Simulation summary

formula, symmetry, system, theory, remark, CBM effective mass [m_0]
Si2GeN4, P21/m, +1% uniaxial strain along [100], GFN1-xTB (tight binding), -, 1.09
Al2Ga4P5As, "Cm, #8", -, DFT-PBEsol, doubtful, 0.16